First-principles data

At the r2SCANh level, Cd3PI3 (Pm) (remark: without LO-TO splitting) shows a highest zone-center phonon of 341 cm-1.